Computed values

Crystal	Space group	Case	Theory	Remark	Result
Y4RuIr2	R-3m	-	HSE	-	D(E) averaged from about 0.2 eV below to about 0.2 eV above E_F 0.405 states/eV per atom
Sc5Ru4Au	P4/mmm	(110) surface, 6.8 Å film	DFT-LDA	-	D(E) averaged from about 0.2 eV below to about 0.2 eV above E_F 1.061 states/eV per atom
NbV2C	Cmcm	(010) surface, 13.2 Å film	HSE	-	D(E) averaged from about 0.2 eV below to about 0.2 eV above E_F 0.467 states/eV per atom
Ti2STe3	Pm	-	rMS-RPBEl	-	D(E) averaged from about 0.2 eV below to about 0.2 eV above E_F 0.336 states/eV per atom
HfRhPtIn	-	(100) slab, thickness ~8 Å, Ga replacing the outermost In atoms	r²SCAN	-	D(E) averaged from about 0.2 eV below to about 0.2 eV above E_F 0.500 states/eV per atom
Ca2Ni2Ge	C2/c	(100) surface, 8.9 Å film	r²SCAN	doubtful	D(E) averaged from about 0.2 eV below to about 0.2 eV above E_F 0.578 states/eV per atom
Mn5FeCo6(010) slab	Cmmm	film thickness 17.9 Å	r²SCAN	-	D(E) averaged from about 0.2 eV below to about 0.2 eV above E_F 0.705 states/eV per atom; spin polarization P close to the Fermi level 50.09 %; maximum site-projected spin moment 3.664 Bohr magnetons
HfWSi2C4	P3m1	(11-20) surface, 6.4 Å film	r2SCAN+SOC	-	D(E) averaged from about 0.2 eV below to about 0.2 eV above E_F 0.150 states/eV per atom
MnAsSe4	C2/m	free-standing 2D crystal, 2 monolayers	rVV10	-	D(E) averaged from about 0.2 eV below to about 0.2 eV above E_F 0.379 states/eV per atom; spin polarization P close to the Fermi level 11.40 %; maximum site-projected spin moment 2.750 Bohr magnetons
InAu2Sb	Pmmn	-	DFT-LDA	-	D(E) averaged from about 0.2 eV below to about 0.2 eV above E_F 0.316 states/eV per atom
Ir4Ni5	I4/mmm	-	GGA-PBEsol	-	D(E) averaged from about 0.2 eV below to about 0.2 eV above E_F 1.542 states/eV per atom
CaNiIn2(001) slab	Cmcm	film thickness 7.5 Å	HSE	doubtful	D(E) averaged from about 0.2 eV below to about 0.2 eV above E_F 0.516 states/eV per atom
SnGe4	I4_1/a	-	rMS-RPBEl	-	D(E) averaged from about 0.2 eV below to about 0.2 eV above E_F 0.011 states/eV per atom
Mn2ZnGa	Fm-3m	-	r2SCAN+rVV10	-	D(E) averaged from about 0.2 eV below to about 0.2 eV above E_F 0.445 states/eV per atom; average Fermi velocity 5.243 10⁵ m/s; spin polarization P close to the Fermi level -34.64 %; maximum site-projected spin moment 3.686 Bohr magnetons
Y2CuGa	-	(110) slab, thickness ≈ 7 Å	DFT-LDA	-	D(E) averaged from about 0.2 eV below to about 0.2 eV above E_F 0.760 states/eV per atom
Ag3CuAl2	-	(110) slab, slab thickness of about 9 Å, surface indexed in the ordered cell	HSE	doubtful	D(E) averaged from about 0.2 eV below to about 0.2 eV above E_F 0.242 states/eV per atom
SnGe3	R-3	-	GAM	-	D(E) averaged from about 0.2 eV below to about 0.2 eV above E_F 0.207 states/eV per atom
Pt4Pd4Bi(100) slab	I4/mmm	film thickness 12.7 Å	r²SCAN	-	D(E) averaged from about 0.2 eV below to about 0.2 eV above E_F 1.076 states/eV per atom
Ta3VW4	P4/mmm	-	HSEsol	-	D(E) averaged from about 0.2 eV below to about 0.2 eV above E_F 0.660 states/eV per atom
CaNi4Sn6(001) slab	I-42m	film thickness 4.7 Å	GGA-PBEsol	-	D(E) averaged from about 0.2 eV below to about 0.2 eV above E_F 0.677 states/eV per atom
TiRh2	-	(010) slab, thickness ~8 Å, Co replacing the outermost Rh atoms	GGA-PBEsol	-	D(E) averaged from about 0.2 eV below to about 0.2 eV above E_F 0.999 states/eV per atom; spin polarization P close to the Fermi level -46.09 %; maximum site-projected spin moment 1.154 Bohr magnetons
lacunar spinel V4GeSe8(001) slab	F-43m	film thickness 10.0 Å	r²SCAN	-	D(E) averaged from about 0.2 eV below to about 0.2 eV above E_F 0.455 states/eV per atom; spin polarization P close to the Fermi level 43.87 %
In3BiTe4(100) slab	I4/mmm	film thickness 12.5 Å	r²SCAN	doubtful	D(E) averaged from about 0.2 eV below to about 0.2 eV above E_F 0.440 states/eV per atom
Cd2SSe(110) slab	I4_1/amd	film thickness 5.9 Å	r2SCAN+SOC	-	D(E) averaged from about 0.2 eV below to about 0.2 eV above E_F 0.255 states/eV per atom